{"compound": "gaseous tris(dimethylamido)aluminium (Al(NMe2)3)", "system": "Al atom (bonded to 3 N), molecule in vacuo", "method": "r2SCAN+rVV10", "d(Al–N) [Å]": 1.78}